According to DFT (r2SCAN), KGd2NbO6 (C2/m) has a net magnetic moment μ of 0.00 μB/atom.

At the DFT (r2SCAN) level, the Mn-Fe-Zn compound MnFeZn2 (Cmmm) shows a free-carrier plasma energy without interband screening of 5.89 eV, a smallest eigenvalue of the unscreened plasma frequency tensor of 5.31 eV, an energy of the lowest-lying plasmon of 14.79 eV, a −ε′/ε″ (633 nm) of 0.32, a fraction of incident sunlight absorbed by an opaque specimen of 37 % and a fraction of daylight transmitted by a 10-nm-thick film of 32 %.

According to DFT (r2SCAN), the lanthanum lutetium oxide LaLuO3 (R-3c) has a r2SCAN band gap without spin-orbit coupling of 4.35 eV. Experiment gives LaLuO3 (perovskite, Pnma) an optical gap of 5.6 eV.

According to r2SCAN+U, the silver nickel fluoride AgNiF4 (P21/c) has an elastic stiffness constant C44 of 33.0 GPa, an elastic stiffness constant C55 of 31.0 GPa, an elastic stiffness constant C66 of 67.6 GPa, an elastic stiffness constant C15 of 18.5 GPa, an elastic stiffness constant C25 of -1.7 GPa and an elastic stiffness constant C35 of 22.2 GPa.